Calculated properties

We ran PBEsol on rock-salt TiN [Fm-3m] (-1.5% uniaxial strain along [001]) (remark: without LO-TO splitting) and found that its maximum zone-center phonon frequency (no LO-TO splitting) is 583 1/cm. When gamma-TiAl [P4/mmm] is calculated with r2SCAN+rVV10, the compression modulus is 123 GPa. As measured, TiAl (γ, P4/mmm) has a bulk modulus of 110 GPa (298 K). When FePtNi6 [P4/mmm] is calculated with optB88-vdW, the net magnetic moment μ is 0.8 μB per atom. We ran r²SCAN on Al2NP [P3m1, trigonal] and found that its compression modulus is 123 GPa. We ran SevenNet-0 (machine-learned potential) on CuInAl [F-43m] and found that its longitudinal wave speed c_L in a polycrystal is 3.949 km s⁻¹, its polycrystalline shear wave velocity is 1.599 km s⁻¹ and its Debye temperature from elastic constants is 202.3 K. We ran SevenNet-l3i5 (machine-learned potential) on ScTaO4 [Cmmm] and found that its Voigt–Reuss–Hill shear modulus is 87.83 GPa, its E_Hill is 228.9 GPa, its ν (Hill average) is 0.303, its longitudinal wave speed c_L in a polycrystal is 6.877 km s⁻¹, its polycrystalline shear wave velocity is 3.655 km s⁻¹ and its Debye temperature from elastic constants is 528.1 K. When Mg4O9V2 [P-3c1, trigonal] is calculated with PBE (remark: doubtful), the hole effective mass (harmonic mean over directions) is 1.174 m_e. When rutile HfO2 [P42/mnm] is calculated with PBE, the cell parameter a is 4.860 Å, the c lattice constant is 3.224 Å, the density is 9.181 g/cc and the mean nearest-neighbour distance is 2.095 Å. Measurements on HfO2 (phase not stated) find a density of 10.108 g/cm³ (X-ray diffraction). We ran PET-OMat-S (machine-learned potential) on HgTe2Zn [P-4m2, tetragonal] and found that its compression modulus is 37 GPa. We ran PBE+D3(BJ) on CdI2-type hafnium disulfide (+2.25% shear deformation between [1-100] and [0001]) (remark: doubtful) and found that its effective mass of electrons is 0.55 m_e. We ran PBE on La2YLuO6 [Pm] (-1.5% uniaxial strain along [100]) and found that its cell parameter a is 5.848 Å, its b lattice parameter is 3.781 Å, its c lattice constant is 6.686 Å, its density is 7.164 g/cc, its mean nearest-neighbour distance is 2.267 Å and its smallest first-neighbour distance of lutetium is 2.190 Å. When Cu2GaO4Sc [C2/m, monoclinic] is calculated with PBEsol, the effective mass of electrons is 0.48 m_e.